compound; symmetry; theory; result
Ga2GeCl8; C2/m; r2SCAN+rVV10; "minimum gallium–chlorine bond distance d_min 2.13 Å; minimum germanium–chlorine bond distance d_min 2.68 Å"
RuRhGaGe (ruthenium rhodium gallium germanide); F-43m; DFT-r2SCAN; "minimum rhodium–gallium bond distance d_min 2.61 Å; minimum rhodium–germanium bond distance d_min 2.61 Å; minimum ruthenium–gallium bond distance d_min 2.61 Å"
intermetallic Ti2RhGa2; P4/mbm; DFT-r2SCAN; "NN Ga–Ga separation 2.46 Å; minimum rhodium–gallium bond distance d_min 2.50 Å; minimum titanium–gallium bond distance d_min 2.58 Å"
intermetallic CaCuBi; F-43m; r2SCAN+rVV10; "minimum calcium–copper bond distance d_min 2.86 Å; minimum copper–bismuth bond distance d_min 2.86 Å"